Computed values

bare (0001) face of low quartz (SiO<sub>2</sub>) terminated by siloxane groups, reaction WF6 → WF5* + F* (dissociative adsorption), simulation box cross-sectional area: 1.44 nm2; r²SCAN+rVV10 (remark: not checked against measurements; another bond may react more easily; may be largely strain); energy of reaction from isolated reactants to product 2.19 eV
amorphous La2Hf2O7, reaction La-O + H2O → La-OH + H-O of one molecule with one La-O bond, lowest found in a search over such bonds; rev-vdW-DF2 on r²SCAN+rVV10 geometries (remark: the same calculation in r2SCAN+rVV10 missed its lab check on reaction energies; a learned potential made the glass; the search is unsure in glasses with a metal; the attacked bond doesn't fully break; the energy may include a settling of the glass); ΔE<sub>rxn</sub> (vs. free molecule + empty glass, negative = favourable) -1.55 eV
reaction Ti(N(CH<sub>3</sub>)<sub>2</sub>)2(NH<sub>3</sub>)Cl<sub>2</sub>* → Ti(N(CH<sub>3</sub>)<sub>2</sub>)2(NH<sub>3</sub>)Cl* + Cl* on N/Ti-terminated TiN(100); RPBE//rev-vdW-DF2 (remark: this method puts whole depositions too far uphill); reaction energy with each species adsorbed separately 0.66 eV
the reaction N2O* → NO* + N* on Ru(0001) precovered with 0.6 cymene per nm², 1.59 nm² cell, cymene: p-cymene; rev-vdW-DF2 (remark: not checked against measurements); reaction energy with each species adsorbed separately -2.25 eV
bare Al(111) surface, reaction Me* → CH2* + H* (ligand's decomposition on a metal; following CH4 → Me* + H), slab model with a 1.10 nm² lateral cell; RPBE//r²SCAN+rVV10 (remark: not checked against measurements); ΔE<sub>rxn</sub> 1.12 eV
surface reaction CH<sub>3</sub>CH<sub>2</sub>C(a) → CH<sub>3</sub>CHC(a) + H(a) on the Si termination of HfSi(210) (unit cell axes b < c < a); r²SCAN+rVV10//rev-vdW-DF2 (remark: not checked against measurements); reaction energy with each species adsorbed separately 0.18 eV
the reaction Si3H8* → SiH3SiH2* + SiH3* on Si-terminated IrSi(011) (axes b < a < c) precovered with 8.9 Cl per nm², 1.57 nm² cell; optB88-vdW//rev-vdW-DF2 (remark: not checked against measurements); reaction energy with each species adsorbed separately -1.59 eV
reaction dmap* → CH3N(CH3)CH2C(CH3)O* + H* on Al/Cu-terminated θ-CuAl2(101), dmap: 1-dimethylamino-2-propoxide; optB88-vdW//rev-vdW-DF2 (remark: not checked against measurements); reaction energy with each species adsorbed separately 0.79 eV
dissociation of adsorbed SiH<sub>2</sub>Cl<sub>2</sub> into SiH<sub>2</sub>Cl* and Cl* on the Co/Si-terminated (100) surface of CoSi at a Cp precoverage of 1.9 nm⁻², slab area 1.56 × 10⁻¹⁴ cm² per cell; RPBE//rev-vdW-DF2 (remark: not checked against measurements); reaction energy with each species adsorbed separately -0.02 eV
θ-phase TaN(0001) with one monolayer of NH occupying the lattice sites of the next N layer, reaction N-TaCl4* + H → N-TaCl3* + HCl (ligand's removal by a hydrogen atom; following N-H* + TaCl5 → N-TaCl4* + HCl; the grafted Ta is bonded to one N of the surface), slab model with a 0.89 nm² lateral cell; r²SCAN+rVV10 (remark: not checked against measurements; a structure isn't fully relaxed; its electronic state is in doubt; other bonds change too); energy change from separated reactants to products still adsorbed on the surface -3.09 eV; desorption energy of the gaseous product 0.57 eV
reaction Co(cyclo[C(CHCH3)CHCHCHCH])(EtCp)* → Co(EtCp)* + cyclo[C(CHCH3)CHCHCHCH]* on Co/Si-terminated CoSi2(110); r²SCAN+rVV10//rev-vdW-DF2 (remark: this method puts whole depositions too far uphill); reaction energy with each species adsorbed separately -2.10 eV
Si(110) surface with each topmost Si atom bonded to one H atom, etch step (*Si)(*SiH)SiI2 → the surface without it + SiI2(g) (SiI2 leaving; once the site has reacted with 1 HI), simulation box with 1.25 nm² in-plane area; r²SCAN+rVV10 (remark: this method missed its lab check on desorption); reaction energy to separated products 0.93 eV; desorption energy of the gas-phase product 0.58 eV
dissociation of adsorbed AlF<sub>3</sub> into AlF<sub>2</sub>* and F* on Al-terminated Ni<sub>2</sub>Al<sub>3</sub>(10-11); rev-vdW-DF2 (remark: this method puts whole depositions too far uphill); reaction energy with each species adsorbed separately 0.38 eV
amorphous In2O3, reaction In-O + H2 → In-H + H-O of one molecule with one In-O bond, lowest found in a search over such bonds; PBE0-D3(BJ) on r²SCAN+rVV10 geometries (remark: the same calculation in r2SCAN+rVV10 missed its lab check on reaction energies; a learned potential made the glass; the search is unsure in glasses with a metal; reducing the cations instead may be far more favourable; the attacked bond doesn't fully break); ΔE<sub>rxn</sub> (vs. free molecule + empty glass, negative = favourable) -0.59 eV
reaction Hf(NH3)Cp2Cl2* → HfCp2Cl2* + NH3* on Hf/N-terminated HfN(100); optB88-vdW//rev-vdW-DF2 (remark: this method puts whole depositions too far uphill); reaction energy with each species adsorbed separately -0.91 eV
reaction AlH(CH<sub>3</sub>)<sub>2</sub>* → AlH(CH<sub>3</sub>)* + CH<sub>3</sub>* on Al/Ni-terminated NiAl(110) precovered with 7.5 CH<sub>3</sub> per nm², slab area 0.94 × 10⁻¹⁴ cm² per cell; r²SCAN+rVV10//rev-vdW-DF2 (remark: this method puts whole depositions too far uphill; the layer rearranges into a lower form than its reference; an adsorbed state may be short-lived); reaction energy with each species adsorbed separately -0.45 eV
surface reaction HCOOH* → CHOH* + O* on the (111) face of rhodium at an initial methylcyclopentadienyl (MeCp) coverage of 1.9 nm⁻², slab area 1.57 × 10⁻¹⁴ cm² per cell; RPBE//rev-vdW-DF2 (remark: not checked against measurements); reaction energy with each species adsorbed separately 0.33 eV
reaction Al(N(CH3)2)2(acac)* → Al(N(CH3)2)2* + acac* on Al/Cu-terminated η2-CuAl(001) (axes b < c < a), acac: acetylacetonate; optB88-vdW//rev-vdW-DF2 (remark: this method puts whole depositions too far uphill); reaction energy with each species adsorbed separately 0.29 eV
the reaction Si2H6* + F* → SiH3SiH2* + HF* on Si-terminated PtSi(011) (axes b < a < c) precovered with 5.1 F per nm², 1.58 nm² cell; optB88-vdW//rev-vdW-DF2 (remark: not checked against measurements; it may split as it lands; the surface itself rearranges); reaction energy with each species adsorbed separately 0.73 eV
the reaction Sc(MeCp)* + H* → Sc* + MeCpH* on Sc/Si-terminated ScSi(010) (axes c < a < b), MeCpH: 1-methylcyclopentadiene; RPBE//rev-vdW-DF2 (remark: this method puts whole depositions too far uphill); reaction energy with each species adsorbed separately 2.02 eV
the reaction Mo(cyclo[CCHCHCHCH])* → Mo* + cyclo[CCHCHCHCH]* on Mo/Si-terminated tetragonal MoSi2(110); rev-vdW-DF2 (remark: this method puts whole depositions too far uphill); reaction energy with each species adsorbed separately 1.36 eV
Al–acac bond scission (Al(acac)(CH<sub>3</sub>)<sub>2</sub>* → Al(CH<sub>3</sub>)<sub>2</sub>* + acac*) over Al/Ru-terminated RuAl(110), acac: acetylacetonate; rev-vdW-DF2 (remark: this method puts whole depositions too far uphill); reaction energy with each species adsorbed separately 0.64 eV
GeSe<sub>2</sub> in the amorphous state, reaction Se-Se + H2 → Se-H + H-Se of one molecule with one Se-Se bond, mean of representative bonds, n = 2; PBE0-D3(BJ) on r²SCAN+rVV10 geometries (remark: the same calculation in r2SCAN+rVV10 missed its lab check on reaction energies; a learned potential made the glass); ΔE<sub>rxn</sub> (vs. free molecule + empty glass, negative = favourable) -0.07 eV
HCOOH* → CHOH* + O* on Mo(321) precovered with 1.2 C<sub>6</sub>H<sub>6</sub>/nm², slab area 1.67 × 10⁻¹⁴ cm² per cell; RPBE//rev-vdW-DF2 (remark: not checked against measurements); reaction energy with each species adsorbed separately -1.11 eV
GeSe in the amorphous state, reaction Ge-Ge + HF → Ge-F + H-Ge of one molecule with one Ge-Ge bond, at a 2.55 Å bond chosen as representative, where the Ge under attack is bound to 2 Se and 2 Ge and the departing Ge to 3 Se and 1 Ge, the latter's back bonds at 105°, 115° and 132° to the bond; r²SCAN+rVV10 (remark: this method missed its lab check on reaction energies; a learned potential made the glass); ΔE<sub>rxn</sub> (vs. free molecule + empty glass, negative = favourable) 0.06 eV
La<sub>2</sub>O<sub>3</sub> in the amorphous state, reaction La-O + NH3 → La-NH2 + H-O of one molecule with one La-O bond, for a single typical 2.34 Å bond, target La 7-fold coordinated by O, leaving O 4-fold by La at 96°, 102° and 102° to the bond; PBE0-D3(BJ) on r²SCAN+rVV10 geometries (remark: the same calculation in r2SCAN+rVV10 missed its lab check on reaction energies; a learned potential made the glass; other bonds change too; the search is unsure in glasses with a metal; the attacked bond doesn't fully break); ΔE<sub>rxn</sub> (vs. free molecule + empty glass, negative = favourable) 0.05 eV
InGaZnO<sub>4</sub> in the amorphous state, reaction Zn-O + NH3 → Zn-NH2 + H-O of one molecule with one Zn-O bond, single representative site, bond length 2.01 Å, nearest neighbors 4 O for the attacked Zn and 2 Zn and 2 In for the leaving O, whose other bonds lie at 107°, 118° and 127° to the breaking bond; PBE0-D3(BJ) on r²SCAN+rVV10 geometries (remark: the same calculation in r2SCAN+rVV10 missed its lab check on reaction energies; a learned potential made the glass; other bonds change too; the search is unsure in glasses with a metal; the molecule falls apart with next to no barrier); ΔE<sub>rxn</sub> (vs. free molecule + empty glass, negative = favourable) 1.38 eV
decomposition of SiIN(C(CH<sub>3</sub>)(NCH(CH<sub>3</sub>)<sub>2</sub>))(CH(CH<sub>3</sub>)<sub>2</sub>)* into SiN(C(CH<sub>3</sub>)(NCH(CH<sub>3</sub>)<sub>2</sub>))(CH(CH<sub>3</sub>)<sub>2</sub>)* and I* on the Ni/Si termination of NiSi(010) (b < a < c axis convention); r²SCAN+rVV10//rev-vdW-DF2 (remark: not checked against measurements; the surface itself rearranges); reaction energy with each species adsorbed separately -0.75 eV
reaction HMe-amd* → Me-amd* + H* on Co(0001), HMe-amd: N,N'-dimethylacetamidine, Me-amd: N,N'-dimethylacetamidinate; RPBE//rev-vdW-DF2 (remark: not checked against measurements); reaction energy with each species adsorbed separately -0.55 eV
GeS<sub>2</sub> in the amorphous state, reaction Ge-S + H2 → Ge-H + H-S of one molecule with one Ge-S bond, for one representative 2.22 Å Ge–S bond, attacked Ge coordinated by 4 S, leaving S by 2 Ge, Ge–S–Ge angle 106°; rev-vdW-DF2 on r²SCAN+rVV10 geometries (remark: the same calculation in r2SCAN+rVV10 missed its lab check on reaction energies; a learned potential made the glass); ΔE<sub>rxn</sub> (vs. free molecule + empty glass, negative = favourable) 0.45 eV
amorphous Si<sub>40</sub>O<sub>40</sub>N<sub>18</sub>C<sub>10</sub>H<sub>14</sub> cell representing SiOCN with 11 at.% H, reaction Si-N + CH3OH → Si-OCH3 + H-N of one molecule with one Si-N bond, one representative 1.74 Å bond, attacked Si coordinated by 2 O and 2 N, leaving N by 3 Si at 107° and 124° to that bond; rev-vdW-DF2 on r²SCAN+rVV10 geometries (remark: the same calculation in r2SCAN+rVV10 missed its lab check on reaction energies; the glass is a bond-switching model); ΔE<sub>rxn</sub> (vs. free molecule + empty glass, negative = favourable) 1.15 eV
the reaction W(C2H5)F* → WF* + C2H5* on W(110); RPBE//rev-vdW-DF2 (remark: this method puts whole depositions too far uphill); reaction energy with each species adsorbed separately 0.03 eV